Q: What does r2SCAN+rVV10 give for KCdPuTe₃ (Cmcm)?
A: The m*_DOS (electrons) is 4.8 m₀, the effective DOS Nc (T = 300 K) is 2.6e+20 cm^-3, the energy distance to the next-lowest conduction band with the same spin orientation is 0.01 eV, the opposite-spin CB edge relative to the overall CB minimum is 1.21 eV, the effective hole mass is 0.62 m₀ and the m*_DOS,h is 0.42 m₀.

Q: What does DFT-r2SCAN give for Sr4IrIn (C2/c)?
A: The N(EF) with SOC is 0.41 per eV per atom.

Q: What does DFT-r2SCAN give for LaSc₂Pd₄Al (R3̄m)?
A: The V/N is 19.4 Å³/atom.

Q: What does r2SCAN+rVV10 give for Mg2Al2Te5 (P-3m1)?
A: The avg. Bader charge (Mg) is 1.64 e, the avg. Bader charge (Al) is 1.96 e and the avg. Bader charge (Te) is -1.44 e.

Task: estimate the DFT-r2SCAN result for RhPt₅In₂ (Pbam).
Answer: N(EF) with SOC 0.86 per eV per atom

Q: What does DFT-r2SCAN give for Chevrel-phase CeMo₆Se₈ (R3̄)?
A: The V/N is 21.1 Å³/atom.

Q: What does DFT-r2SCAN give for Nb₂PtAl (P4/mmm)?
A: The worst-axis ρ0λ is 12.5 ×10⁻¹⁶ Ω m².

Task: estimate the DFT-HSE06 result for K2IrCuH6 (P-3m1).
Answer: calculated E_gap 3.15 eV

Q: What does DFT-r2SCAN give for Zr₆TiAl₅ (Immm)?
A: The E_form is -0.40 eV/atom.

Task: estimate the r2SCAN+U+rVV10 result for NiCoCl4 (P2/m).
Answer: me* along a 6.3 m₀ and me*[010] 8.8 m₀

Q: What does r2SCAN+rVV10 shifted to the HSE06 gap give for C₈H₁₂Cd₂O₁₁ (P1̄)?
A: The long-wavelength index of refraction is 1.65, the ion-clamped dielectric constant is 2.72, the RI at 589 nm is 1.67, the double refraction at long wavelengths is 0.144, the Δn at 589 nm is 0.152 and the Abbe number is 57.

Q: What does DFT-r2SCAN give for Sc₆BiAs₂Te₃ (C2/m)?
A: The unscreened Drude plasma frequency ħω_p is 2.45 eV, the smallest eigenvalue of the unscreened plasma frequency tensor is 1.94 eV, the lowest plasmon energy is 16.53 eV, the solar absorptance of an opaque sample is 61 %, the visible light transmittance of a 10 nm film is 43 % and the hyperbolic bandwidth is 0.02 eV.

Q: What does DFT-r2SCAN give for La₃Pd₂In₉ (Immm)?
A: The avg. Bader charge (La) is 1.40 e, the avg. Bader charge (Pd) is -0.85 e and the avg. Bader charge (In) is -0.28 e.

Q: What does DFT-r2SCAN give for BaB₄O₇ (Pmn2₁)?
A: The E_form is -2.81 eV/atom.

Task: estimate the DFT-r2SCAN result for AgIrF₅ (C2/c).
Answer: principal EFG component Vzz at the Ag site 4.24 ×10²¹ V/m² and asymmetry parameter η of the Ag EFG tensor 0.60

Q: What does DFT-r2SCAN give for Y₂Ag₂Al (Immm)?
A: The Ag–Al nearest-neighbor distance is 2.69 Å and the Y–Ag nearest-neighbor distance is 3.06 Å.